ZnGe5As2 (space group P-4m2), start: HSE06
functional: GW (G0W0 from HSE06)
calculated E_g: 0.31 eV

PdP2 (space group C2/c, #15)
functional: DFT-HSE06
calculated E_g: 1.01 eV
measured: band gap 0.65 eV

RaCdSnTe4 (space group I-4, #82)
functional: DFT-HSE06
calculated E_g: 1.16 eV

Pb3BiO4F (space group P4mm, #99)
functional: DFT-HSE06
calculated E_g: 2.93 eV